Al2Si2O5(OH)4 [P1], CB electrons
functional: r2SCAN with spin–orbit coupling
Seebeck coefficient S at T = 600 K and doping concentration 1e+18 cm⁻³: -491 uV/K
Seebeck coefficient S at T = 600 K and doping concentration 1e+19 cm⁻³: -296 uV/K
Seebeck coefficient S at T = 600 K and doping concentration 1e+20 cm⁻³: -122 uV/K

RbAlF4 [P4/mbm], CB electrons
functional: HSE06 with spin–orbit coupling
Seebeck coefficient S at T = 600 K and doping concentration 1e+18 cm⁻³: -492 uV/K
Seebeck coefficient S at T = 600 K and doping concentration 1e+19 cm⁻³: -297 uV/K
Seebeck coefficient S at T = 600 K and doping concentration 1e+20 cm⁻³: -123 uV/K